1. scandium trialuminide (Pm-3m), freestanding 1.88-nm-thick (110)-oriented thin film, thickness 13 atomic layers, two Al-terminated surfaces, T = 300 K, I ∥ [1-10]: r2SCAN (remark: not checked against measurements) ballistic conductance per unit width at E − E<sub>F</sub> = -0.2 eV 9.20 G₀/nm, ballistic conductance per unit width at E − E<sub>F</sub> = -0.1 eV 9.61 G₀/nm, ballistic conductance per unit width at E − E<sub>F</sub> = +0.1 eV 9.94 G₀/nm, ballistic conductance per unit width at E − E<sub>F</sub> = +0.2 eV 10.2 G₀/nm
2. O vacancy near the amorphous HfO<sub>2</sub>/amorphous In<sub>3</sub>GaZn<sub>2</sub>O<sub>8</sub> interface, 0.5 Å into the amorphous In3GaZn2O8 from interface 2, total charge 0, reaction: the O vacancy + H2 → 2 H on its cations: HSE06 + transition-state theory with a kT/h prefactor (remark: one path at one site in one model; may include a change elsewhere in the stack; not checked against measurements) common logarithm of the zero-point-corrected back-reaction rate in s⁻¹ at 125 °C -1.3, common logarithm of the zero-point-corrected back-reaction rate in s⁻¹ at 400 °C 4.7
3. gallium nitride, N<sub>Ga</sub> defect, global-minimum configuration found for each charge state: DD-r2SCAN (remark: not checked against measurements) V<sub>rel</sub> (q = +2, E<sub>F</sub> = VBM) -0.1 Å³, relaxation volume at charge +2, Fermi level at the bottom of the conduction band 12.0 Å³, biaxial strain coefficient of the formation energy ((001) plane, tensile strain positive) in charge state +2, Fermi energy at the valence-band maximum -134 meV/%, lowest slope of formation energy vs. tensile strain among defect orientations, uniaxial stress along [100], charge +2, Fermi level at the valence band maximum -100 meV/%, strain coefficient of the formation energy (tension positive) for uniaxial loading along [100] with free lateral relaxation, most positive over orientations, charge +2, Fermi level at E<sub>V</sub> 64 meV/%
4. InGaZnO<sub>4</sub> (amorphous, quench rate = 270 K/ps), Ga atom (bonded to 5 O; to 4 O without the defect; 3.33 Å from the defect) at an O vacancy (charge +2; the missing O was bonded to 1 Ga and 2 Zn; nearest metals Zn at 2.2 Å, Zn at 2.4 Å, Ga at 2.5 Å, Ga at 2.7 Å and Ga at 2.7 Å): LAK on r2SCAN geometries (remark: such values missed their lab check; a learned potential made the glass; includes a lasting rearrangement of the glass) nuclear quadrupole coupling constant C_Q of ⁷¹Ga 27.9 MHz
5. the gas-phase dissociative electron attachment e⁻ + CoI(CO)3 → Co(CO)3 + I⁻: r2SCAN-D4//ωB97X-D3(BJ) (remark: not checked against measurements; a ground state's spin is unsure) thermodynamic threshold energy at 0 K -0.72 eV
6. clean TiN(100), RuO4 adsorbed on a full inhibitor layer of 1,2,4-triazole (bound by triazole → C2H2N3* + ½ H2; 5.6 per nm²), slab cell with a surface area of 1.78 nm²: transition-state theory on r2SCAN+rVV10 (remark: not checked against measurements; with estimated vibrations) activation energy for molecular desorption from the Arrhenius equation at 250 °C 0.42 eV, log10 of the pre-exponential for desorption of the adsorbed molecule without reaction, in s⁻¹, at 250 °C 15.4, log10 k<sub>des</sub> (k<sub>des</sub> in s⁻¹) for desorption of the intact molecule at 150 °C 10.4, log10 k<sub>des</sub> (k<sub>des</sub> in s⁻¹) for desorption of the intact molecule at 250 °C 11.4, log10 k<sub>des</sub> (k<sub>des</sub> in s⁻¹) for desorption of the intact molecule at 350 °C 12.0
7. aniline adsorbed on bare Ru(0001), coverage 0.99 per nm², intact: r2SCAN+rVV10 shortest N-Ru bond length between adsorbate and surface 2.21 Å, shortest C-Ru bond length between adsorbate and surface 2.15 Å, largest Δr(C–C) upon adsorption 0.059 Å, maximum change in C–N bond length upon adsorption 0.024 Å
8. isolated slab with 5 metal-atom layers built from bulk P21/c Hf<sub>0.5</sub>Zr<sub>0.5</sub>O<sub>2</sub> in the (-111) orientation, alternating Hf/Zr layers, coverage of 3 NH<sub>3</sub> per 44 Å² surface cell on each side: r2SCAN+rVV10 (remark: not checked against measurements) surface energy per unit area (mean of both faces, relative to the crystal and free NH3 at 0 K) 0.28 J m⁻², relative energy ΔE taking the bulk m-phase (P21/c) and isolated NH<sub>3</sub> at 0 K as zero 77.6 meV per cation, ΔE<sub>ads</sub> per NH<sub>3</sub> vs. the bare slab (exothermic if negative) -1.048 eV